According to optB88-vdW//r2SCAN+rVV10, an inhibitor layer of pyridine (bound by pyridine → pyridine*) on amorphous Ta2O5 with 4.7 OH/nm² (simulation cell cross-section 1.27 nm²) (remark: r2SCAN+rVV10 missed its lab check on layers' densities and losses; one more molecule would fit; one patch of a glass that a learned potential made; the slab has a lower form) has a reaction energy per molecule for raising the grafting density from 0.8 to 1.6 nm⁻² of -1.35 eV and a reaction energy per molecule for raising the grafting density from 1.6 to 2.4 nm⁻² of -0.92 eV.

At the rev-vdW-DF2//r2SCAN+rVV10 level, an inhibitor layer of methanesulfonic acid (bound by MeSO3H → CH3SO3* + ½ H2) on bare (0001) face of ruthenium (simulation cell cross-section 1.57 nm²) (remark: r2SCAN+rVV10 missed its lab check on layers' densities and losses) shows a reaction energy per molecule for raising the grafting density from 3.8 to 4.4 nm⁻² of -1.80 eV, a reaction energy per molecule for raising the grafting density from 4.4 to 5.1 nm⁻² of -1.69 eV, a reaction energy per molecule for raising the grafting density from 5.1 to 5.7 nm⁻² of -0.95 eV and a reaction energy per molecule for raising the grafting density from 5.7 to 6.3 nm⁻² of 1.10 eV.

At the optB88-vdW//r2SCAN+rVV10 level, an inhibitor layer of butanal (bound by butanal → C4H8O*) on Mo native oxide, modeled as a-MoO3 with 4.1 OH/nm² (simulation cell cross-section 1.46 nm²) (remark: r2SCAN+rVV10 missed its lab check on layers' densities and losses; one patch of a glass that a learned potential made; some protons have moved; this layer may not form) shows a reaction energy per molecule for raising the grafting density from 4.1 to 4.8 nm⁻² of -0.64 eV and a reaction energy per molecule for raising the grafting density from 4.8 to 5.5 nm⁻² of 0.20 eV.

At the r2SCAN+rVV10 on rev-vdW-DF2 geometries level, an ordered monolayer of the alkyne C10H18 (R-C≡CH → RCC* + ½ H2, R = octyl) on Mo(110) (clean surface) (remark: not checked against measurements; a small difference, which magnifies errors) shows a ΔE per added molecule (3.58 → 4.09 molecules/nm², ΔE < 0 favorable) of -3.4 eV and a ΔE per added molecule (4.09 → 4.77 molecules/nm², ΔE < 0 favorable) of -4.2 eV.

According to optB88-vdW//r2SCAN+rVV10, an inhibitor layer of acetic acid (bound by AcOH → C2H3O2* + ½ H2) on bare (111) face of platinum (simulation cell cross-section 1.67 nm²) (remark: r2SCAN+rVV10 missed its lab check on layers' densities and losses) has a reaction energy per molecule for raising the grafting density from 4.8 to 6 nm⁻² of -0.44 eV, a reaction energy per molecule for raising the grafting density from 6 to 6.6 nm⁻² of -0.35 eV, a reaction energy per molecule for raising the grafting density from 6.6 to 7.2 nm⁻² of -0.15 eV and a reaction energy per molecule for raising the grafting density from 7.2 to 7.8 nm⁻² of 1.47 eV.

According to RPBE//r2SCAN+rVV10, an inhibitor layer of methoxytrimethylsilane (bound by SiMe3(OMe) → SiC4H11O* + ½ H2) on bare (111) face of copper (simulation cell cross-section 1.48 nm²) (remark: r2SCAN+rVV10 missed its lab check on layers' densities and losses; the full layer is bonded otherwise than a lone molecule; the full layer is unfavourable at 200 °C and 100 Pa; this layer may not form) has a reaction energy per molecule for raising the grafting density from 2 to 2.7 nm⁻² of 2.03 eV and a reaction energy per molecule for raising the grafting density from 2.7 to 3.4 nm⁻² of 3.79 eV.

At the BEEF-vdW on rev-vdW-DF2 geometries level, an ordered monolayer of the alcohol C4H10O (R-OH → RO* + ½ H2, R = butyl) on Co(0001) (clean surface) (remark: not checked against measurements; a small difference, which magnifies errors) shows a ΔE per added molecule (3.81 → 4.76 molecules/nm², ΔE < 0 favorable) of 0.0 eV and a ΔE per added molecule (4.76 → 5.44 molecules/nm², ΔE < 0 favorable) of -0.1 eV.

At the BEEF-vdW on rev-vdW-DF2 geometries level, an ordered monolayer of the thiol C11H24OS (R-SH → RS* + H*, R = 11-hydroxyundecyl, H* on a surface anion) on bare m-HfO2(-111) surface (remark: not checked against measurements; a small difference, which magnifies errors; at one density or more, protons moved, so the layer isn't quite the equation's product) shows a ΔE per added molecule (2.29 → 4.58 molecules/nm², ΔE < 0 favorable) of -0.8 eV.

At the optB88-vdW//r2SCAN+rVV10 level, an inhibitor layer of bis(dimethylamino)dimethylsilane (bound by SiMe2(NMe2)2 + H* → SiC4H12N* + C2H7N) on Cu2O(100) with 5.6 bridging OH per nm² (a model of copper's native oxide) (1.43 nm² cell) (remark: r2SCAN+rVV10 missed its lab check on layers' densities and losses) shows a reaction energy per molecule for raising the grafting density from 0 to 0.7 nm⁻² of -1.22 eV, a reaction energy per molecule for raising the grafting density from 0.7 to 1.4 nm⁻² of -1.38 eV and a reaction energy per molecule for raising the grafting density from 1.4 to 2.1 nm⁻² of -0.69 eV.

At the BEEF-vdW on rev-vdW-DF2 geometries level, an ordered monolayer of the thiol C11H24S (R-SH → RS* + ½ H2, R = undecyl) on Ag(111) (clean surface) (remark: not checked against measurements; without the metal adatoms that real thiolates bind; a small difference, which magnifies errors) shows a ΔE per added molecule (3.97 → 4.63 molecules/nm², ΔE < 0 favorable) of -1.2 eV and a ΔE per added molecule (4.63 → 5.56 molecules/nm², ΔE < 0 favorable) of -0.8 eV.

According to BEEF-vdW on rev-vdW-DF2 geometries, an ordered monolayer of the thiol C11H24S (R-SH → RS* + ½ H2, R = undecyl) on uncoated TiN(100) substrate (remark: not checked against measurements; a small difference, which magnifies errors) has a ΔE per added molecule (3.20 → 3.74 molecules/nm², ΔE < 0 favorable) of 0.4 eV and a ΔE per added molecule (3.74 → 4.48 molecules/nm², ΔE < 0 favorable) of -2.7 eV.

According to r2SCAN+rVV10, an inhibitor layer of aniline (bound by aniline + OH* → C6H6N* + H2O) on amorphous Al2O3 with 7.2 OH/nm² (simulation cell cross-section 1.11 nm²) (remark: this method missed its lab check on layers' densities and losses; one patch of a glass that a learned potential made; the slab has a lower form) has a reaction energy per molecule for raising the grafting density from 0 to 0.9 nm⁻² of 0.14 eV, a reaction energy per molecule for raising the grafting density from 0.9 to 1.8 nm⁻² of 0.24 eV, a reaction energy per molecule for raising the grafting density from 1.8 to 2.7 nm⁻² of 0.19 eV and a reaction energy per molecule for raising the grafting density from 2.7 to 3.6 nm⁻² of 0.57 eV.

According to ωB97M-V//r2SCAN+rVV10, an inhibitor layer of benzoic acid (bound by PhCOOH + OH* → C7H5O2* + H2O) on methylated amorphous SiO2 (a model of SiOCH), with 2.8 Si-CH3 and 1.4 OH per nm² (1.45 nm² cell) (remark: r2SCAN+rVV10 missed its lab check on layers' densities and losses; another form might fill its gaps; one patch of a glass that a learned potential made; the slab may have a lower form; this layer may not form) has a reaction energy per molecule for raising the grafting density from 0 to 0.7 nm⁻² of -0.17 eV and a reaction energy per molecule for raising the grafting density from 0.7 to 1.4 nm⁻² of 0.89 eV.

At the r2SCAN+rVV10 level, an inhibitor layer of 1,3-diisopropylimidazol-2-ylidene (bound by IiPr → C9H15N2* + ½ H2) on bare (110) face of tungsten (simulation cell cross-section 1.48 nm²) (remark: this method missed its lab check on layers' densities and losses) shows a reaction energy per molecule for raising the grafting density from 0 to 0.7 nm⁻² of -3.84 eV, a reaction energy per molecule for raising the grafting density from 0.7 to 1.3 nm⁻² of -3.65 eV and a reaction energy per molecule for raising the grafting density from 1.3 to 2 nm⁻² of -1.72 eV.

According to rev-vdW-DF2, an ordered monolayer of the alkyne C20H38 (Si-H* + R-C≡CH → Si-CH=CHR*, R = octadecyl) on (111) face of Si with one Si–H bond per top-layer atom (remark: not checked against measurements; a small difference, which magnifies errors) has a ΔE per added molecule (3.13 → 3.91 molecules/nm², ΔE < 0 favorable) of -3.9 eV and a ΔE per added molecule (3.91 → 5.21 molecules/nm², ΔE < 0 favorable) of -0.4 eV.

According to r2SCAN+rVV10 on rev-vdW-DF2 geometries, an ordered monolayer of the thiol C4H10S (R-SH → RS* + H*, R = butyl, H* on a surface anion) on bare wurtzite ZnO(10-10) (remark: not checked against measurements; a small difference, which magnifies errors) has a ΔE per added molecule (2.98 → 3.98 molecules/nm², ΔE < 0 favorable) of -2.0 eV and a ΔE per added molecule (3.98 → 4.47 molecules/nm², ΔE < 0 favorable) of -1.4 eV.

At the RPBE//r2SCAN+rVV10 level, an inhibitor layer of butanethiol (bound by BuSH → C4H9S* + H*) on bare C54-TiSi2(001) slab (simulation cell cross-section 1.57 nm²) (remark: r2SCAN+rVV10 missed its lab check on layers' densities and losses; the slab has a lower form) shows a reaction energy per molecule for raising the grafting density from 3.8 to 4.5 nm⁻² of 0.16 eV, a reaction energy per molecule for raising the grafting density from 4.5 to 5.1 nm⁻² of 0.33 eV and a reaction energy per molecule for raising the grafting density from 5.1 to 5.7 nm⁻² of 1.95 eV.

At the ωB97M-V//r2SCAN+rVV10 level, an inhibitor layer of butanethiol (bound by BuSH + NH2* → C4H9S* + NH3) on a-Si2N2O with mixed termination (1.7 NH2 + 3.4 OH + 3.4 NH per nm²) (simulation cell cross-section 1.18 nm²) (remark: r2SCAN+rVV10 missed its lab check on layers' densities and losses; one patch of a glass that a learned potential made; the slab has a lower form; this layer may not form) shows a reaction energy per molecule for raising the grafting density from 0 to 0.8 nm⁻² of -0.40 eV.

At the optB88-vdW on rev-vdW-DF2 geometries level, an ordered monolayer of the amine C8H19N (R-NH2 → RNH2*, R = octyl) on bare m-ZrO2(-111) surface (remark: not checked against measurements; a small difference, which magnifies errors) shows a ΔE per added molecule (2.25 → 4.51 molecules/nm², ΔE < 0 favorable) of -1.5 eV.

According to ωB97M-V//r2SCAN+rVV10, an inhibitor layer of hexanethiol (bound by HexSH → C6H13S* + H*, opening a bond of the surface) on a-Si3N4 with 4.3 NH2/nm² and 4.3 NH/nm² (simulation cell cross-section 1.16 nm²) (remark: r2SCAN+rVV10 missed its lab check on layers' densities and losses; one patch of a glass that a learned potential made; sensitive to the site; the slab has a lower form; this layer may not form) has a reaction energy per molecule for raising the grafting density from 0 to 0.9 nm⁻² of -1.62 eV, a reaction energy per molecule for raising the grafting density from 0.9 to 1.7 nm⁻² of -1.18 eV, a reaction energy per molecule for raising the grafting density from 1.7 to 2.6 nm⁻² of -0.70 eV and a reaction energy per molecule for raising the grafting density from 2.6 to 3.4 nm⁻² of 0.01 eV.

At the r2SCAN+rVV10 level, an inhibitor layer of butanethiol (bound by BuSH → C4H9S* + H*) on CoSi2(111) (bare, Si-Co-Si termination) (simulation cell cross-section 1.10 nm²) (remark: this method missed its lab check on layers' densities and losses) shows a reaction energy per molecule for raising the grafting density from 0 to 0.9 nm⁻² of -2.46 eV, a reaction energy per molecule for raising the grafting density from 0.9 to 1.8 nm⁻² of -2.39 eV, a reaction energy per molecule for raising the grafting density from 1.8 to 2.7 nm⁻² of -2.32 eV, a reaction energy per molecule for raising the grafting density from 2.7 to 3.6 nm⁻² of -1.83 eV and a reaction energy per molecule for raising the grafting density from 3.6 to 4.6 nm⁻² of -1.25 eV.

At the rev-vdW-DF2//r2SCAN+rVV10 level, an inhibitor layer of butanethiol (bound by BuSH + OH* → C4H9S* + H2O) on amorphous WO3 with 4.1 OH/nm² (model of the native oxide on W) (simulation cell cross-section 1.46 nm²) (remark: r2SCAN+rVV10 missed its lab check on layers' densities and losses; one patch of a glass that a learned potential made; this layer may not form) shows a reaction energy per molecule for raising the grafting density from 0 to 0.7 nm⁻² of -0.10 eV, a reaction energy per molecule for raising the grafting density from 0.7 to 1.4 nm⁻² of -0.06 eV, a reaction energy per molecule for raising the grafting density from 1.4 to 2 nm⁻² of 0.07 eV, a reaction energy per molecule for raising the grafting density from 2 to 2.7 nm⁻² of 0.27 eV and a reaction energy per molecule for raising the grafting density from 2.7 to 3.4 nm⁻² of 0.30 eV.

According to BEEF-vdW on rev-vdW-DF2 geometries, an ordered monolayer of the phosphonic acid C12H11O3P (R-PO(OH)2 → RPO3H* + H*, R = biphenyl-4-yl, H* on a surface anion) on TiO2 (anatase, (101) surface, no adsorbates) (remark: not checked against measurements; a small difference, which magnifies errors; at one density or more, not every molecule is bonded to the surface; at one density or more, protons moved, so the layer isn't quite the equation's product) has a ΔE per added molecule (3.45 → 5.17 molecules/nm², ΔE < 0 favorable) of 1.4 eV.